Computed values

Compound; Space group; Case; Method; Remark; Surface energy [J m-2]
ScRhSi3(100); Cmmm, orthorhombic; 3.9 Å thick film; HSE06; doubtful: it includes the strain energy of another functional's geometry; 1.59
V7W6(10-11); R-3m, rhombohedral; 12.6 Å thick film; SG4; doubtful: it includes the strain energy of another functional's geometry; 3.35